Simulation summary

rhombohedral HfTiCN (space group R3m) by r2SCAN+rVV10 -> elongation ratio of the Wulff shape 1, flatness of the Wulff polyhedron 1.003, Wulff area fraction of the main facet family 100 %, area-weighted mean surface energy from the Wulff construction 1.91 J/m2, formation energy at a particle size of 5 nm -1.355 eV atom⁻¹, sphericity of the Wulff shape 0.81
tetragonal ZnBeTe2 (space group P-4m2) by r2SCAN+rVV10 -> elongation ratio of the Wulff shape 1, flatness of the Wulff polyhedron 1.01, Wulff area fraction of the main facet family 69 %, area-weighted mean surface energy from the Wulff construction 0.49 J/m2, formation energy at a particle size of 5 nm -0.377 eV atom⁻¹, sphericity of the Wulff shape 0.90
cubic ordered In0.75Ga0.25Sb (space group P-43m) by r2SCAN+rVV10 -> elongation ratio of the Wulff shape 1, flatness of the Wulff polyhedron 1, Wulff area fraction of the main facet family 85 %, area-weighted mean surface energy from the Wulff construction 0.583 J/m2, formation energy at a particle size of 5 nm -0.035 eV atom⁻¹, sphericity of the Wulff shape 0.93
Ti3P-type Nb3Si (space group P4_2/n) by r²SCAN -> elongation ratio of the Wulff shape 1.06, flatness of the Wulff polyhedron 1, Wulff area fraction of the main facet family 30 %, area-weighted mean surface energy from the Wulff construction 2.43 J/m2, formation energy at a particle size of 5 nm -0.159 eV atom⁻¹, sphericity of the Wulff shape 0.96